Q: What does HSE06 on r2SCAN geometries give for an In atom (bonded to 6 O at 2.11 to 2.27 Å) in amorphous InGaZnO4 (cooled at 270 K/ps) (defect-free, quenched sample 1) (remark: such values missed their lab check, which had only other elements; a learned potential made the glass)?
A: The ¹¹⁵In quadrupole coupling C_Q (eQV_zz/h) is 284 MHz.

Task: estimate the DFT-r2SCAN result for an In atom (bonded to 6 O at 2.05 to 2.54 Å) in In2O3 (amorphous) (defect-free, melt-quenched sample 3) (remark: such values missed their lab check, which had only other elements; a learned potential made the glass).
Answer: ¹¹⁵In quadrupole coupling C_Q (eQV_zz/h) 299 MHz and EFG tensor asymmetry 0.65

Q: What does HSE06 on r2SCAN geometries give for an In atom (bonded to 5 O; 3.98 Å from the defect) at interstitial H (charge -1; as a hydroxyl; nearest metals In at 2.4 Å, In at 2.5 Å, In at 2.9 Å, Ga at 2.9 Å and Ga at 3.3 Å) in In-Ga-Zn oxide (amorphous, 3:1:1 metal atomic ratio) (remark: such values missed their lab check, which had only other elements; a learned potential made the glass; metals trap two of the electrons, and in HSE06 such forms are almost never as stable as charge +1)?
A: The ¹¹⁵In quadrupole coupling C_Q (eQV_zz/h) is -81 MHz.

Task: estimate the r2SCAN with semicore states result for an In atom (bonded to 6 O at 2.05 to 2.56 Å) in In-Ga-Zn oxide (amorphous, 5:1:3 metal atomic ratio) (defect-free, melt-quenched sample 2) (remark: such values missed their lab check, which had only other elements; a learned potential made the glass).
Answer: ¹¹⁵In quadrupole coupling C_Q (eQV_zz/h) -213 MHz

Q: What does HSE06 on r2SCAN geometries give for an In atom (bonded to 6 O at 2.09 to 2.30 Å) in amorphous indium gallium oxide with an atomic In:Ga ratio of 3:1 (defect-free, melt-quenched sample 2) (remark: such values missed their lab check, which had only other elements; a learned potential made the glass)?
A: The ¹¹⁵In quadrupole coupling C_Q (eQV_zz/h) is 257 MHz.

Q: What does HSE06 on r2SCAN geometries give for an In atom (with a share of the trapped electrons; neighbours O at 2.23, 2.31, 2.33, 2.33 and 2.41 Å; nearest metal In at 2.94 Å; 1.62 Å from the defect) at an O vacancy (charge 0; the missing O was bonded to 2 In and 1 Ga; nearest metals In at 1.6 Å, In at 1.8 Å, Ga at 2.8 Å, In at 3.2 Å and In at 3.9 Å) in In-Ga-Zn oxide (amorphous, 4:1:1 metal atomic ratio) (remark: such values missed their lab check, which had only other elements; a learned potential made the glass; includes a lasting rearrangement of the glass; the sign means little, as η is near 1)?
A: The ¹¹⁵In quadrupole coupling C_Q (eQV_zz/h) is 218 MHz and the EFG tensor asymmetry is 0.97.

Task: estimate the LAK on r2SCAN geometries result for an In atom (bonded to 6 O; 3.23 Å from the defect) at an O vacancy (charge 0; the missing O was bonded to 1 In and 2 Ga; nearest metals Ga at 1.6 Å, In at 1.6 Å, Ga at 2.7 Å, Ga at 3.0 Å and In at 3.2 Å) in amorphous indium gallium oxide with an atomic In:Ga ratio of 1:1 (remark: such values missed their lab check, which had only other elements; a learned potential made the glass; the sign means little, as η is near 1).
Answer: ¹¹⁵In quadrupole coupling C_Q (eQV_zz/h) 184 MHz

Q: What does DFT-r2SCAN give for an In atom (bonded to 6 O; 3.41 Å from the defect) at an O vacancy holding one H (charge +1; as H on metal; the missing O was bonded to 2 In and 1 Ga; nearest metals Ga at 1.6 Å, In at 2.1 Å, In at 2.9 Å, In at 3.1 Å and Ga at 3.2 Å) in In-Ga-Zn oxide (amorphous, 4:2:3 metal atomic ratio) (remark: such values missed their lab check, which had only other elements; a learned potential made the glass)?
A: The ¹¹⁵In quadrupole coupling C_Q (eQV_zz/h) is 111 MHz and the EFG tensor asymmetry is 0.06.

Task: estimate the HSE06 on r2SCAN geometries result for an In atom (bonded to 5 O; to 6 O without the defect; 2.55 Å from the defect) at interstitial H (charge -1; as a hydroxyl; nearest metals In at 2.6 Å, In at 2.6 Å, Ga at 2.6 Å, In at 3.0 Å and In at 3.1 Å) in In-Ga-Zn oxide (amorphous, 2:1:1 metal atomic ratio) (remark: such values missed their lab check, which had only other elements; a learned potential made the glass; it may ionize in a larger cell; metals trap two of the electrons, and in HSE06 such forms are almost never as stable as charge +1; includes a lasting rearrangement of the glass).
Answer: ¹¹⁵In quadrupole coupling C_Q (eQV_zz/h) -208 MHz

Q: What does HSE06 on r2SCAN geometries give for an In atom (bonded to 5 O; 3.91 Å from the defect) at an O vacancy holding one H (charge +1; as H on metal; the missing O was bonded to 4 In; nearest metals In at 2.1 Å, In at 2.3 Å, In at 2.3 Å, In at 2.5 Å and Ga at 3.5 Å) in In-Ga-Zn oxide (amorphous, 3:1:2 metal atomic ratio) (remark: such values missed their lab check, which had only other elements; a learned potential made the glass)?
A: The ¹¹⁵In quadrupole coupling C_Q (eQV_zz/h) is -188 MHz.